Computed values

| Compound | Space group | Case | Method | Remark | Calculated VBM–CBM gap [eV] | observed |
|---|---|---|---|---|---|---|
| Be₂STe | I4̄2d | - | DFT-PBEsol | - | 2.06 | - |
| FeMnF₆ | R3̄ | - | PBEsol+DMFT | not the ground state | 1.62 | - |
| CoSc₂ | I4/mcm | - | MS-B86bl | - | 0.00 | - |
| In₄S₂Te₃Se | P1 | - | DFT-HSE06 | - | 1.85 | - |
| NbP₂ | C2/m | +1% (001) biaxial strain, out-of-plane dimension fixed | DFT-HSE06 | - | 0.00 | - |
| Ca4AgZn | P4/mmm | - | DFT-HSE06 | - | 0.00 | - |
| IrPd7 | Fm-3m | - | HSE03 | - | 0.00 | - |
| Zn₃BeTe₄ | P4̄3m | biaxial ε_∥ = +1.5%, (111) plane | Hartree-Fock | - | 8.01 | - |
| Zr₃ZnO | Pm3̄m | - | r2SCAN+rVV10 | - | 0.00 | - |
| Zn₂Cd₄Se₃STe₂ | C2 | - | DFT-PBEsol | - | 0.45 | - |
| Al₃Ga₃TeSe₂S₃ | P31m | - | rVV10 | - | 1.12 | - |
| Fr2KBiH2F4 | I4/mmm | - | r2SCAN+D3(BJ) | - | 2.63 | - |
| RuYLa₂Sr | P4/mmm | - | HISS+SOC | - | 0.00 | - |
| NaGeCl3 | R3c | +2.25% biaxial strain in the (0001) plane | DD-r2SCANH | - | 6.70 | - |
| GaInCd₃MgCa₆ | I4mm | - | DFT-HSE06 | - | 0.00 | - |
| PdV2O6 | C2/m | - | TPSSh | - | 2.27 | - |
| SnHgAgCuSe₄ | I4̄ | - | HSE12 | - | 0.67 | - |
| TlInTeS4 | I-4 | - | DFT-PBEsol | - | 0.98 | - |
| Ba4SrAu2O8 | I4/mmm | - | Hartree-Fock+SOC | - | 10.88 | - |
| Ni₄CoMn | Pmm2 | at 20 GPa | vdW-DF2 | - | 0.00 | - |
| Sn2S3Te | Pm | on the lattice of W2S3Te | optPBE-vdW | - | 0.00 | - |
| Zn₂HgCdS₄ | Cm | - | DFT-HSE06 | - | 2.00 | - |
| CdPb₂SeS₂ | C2/c | - | HISS | - | 1.31 | - |
| antiperovskite InCo₃N | - | constrained to the Co₃PdN lattice | DFT-HSE06 | - | 0.00 | - |
| NbCs₂OCl₅ | I4mm | - | DSH | - | 5.48 | - |
| NiAs-type MgTe | - | - | DFT-r2SCAN | - | 1.40 | MgTe (phase not stated): band gap 3.49 eV |
| BAl₃P₃Sb | P3m1 | - | DFT-HSE06 | - | 0.00 | - |
| Cd₄BeSeTe₄ | R3m | - | vdW-DF3-opt1 | - | 0.51 | - |
| Ga₂Li₂Se₃Te | C2 | +2% (010) biaxial strain, out-of-plane dimension fixed | DD-r2SCANH+SOC | - | 3.17 | - |
| Sr3S2Te | P-3m1 | - | MVS | - | 2.09 | - |
| NiNbP2 | P63/mmc | on the lattice of NiMoP2 | HISS | - | 0.00 | - |
| ZnSe | Fm3̄m | - | DFT-HSE06 | - | 0.00 | ZnSe (zincblende, F-43m): band gap 2.7 eV (298 K) |